Simulation summary

In2O3 (Ia-3) with Y on 3.12% of the In sites (9.5×10²⁰ cm⁻³), periodic array of neutral dopants, site beside 6 O, at the undoped r2SCAN lattice, site symmetry 2 by r2SCAN (remark: not checked against measurements; another form is close in energy, and other methods may prefer it) -> linear lattice strain per dopant density 1.57 Å³, calculated change in the band gap from the dopants' lattice strain alone -0.026 eV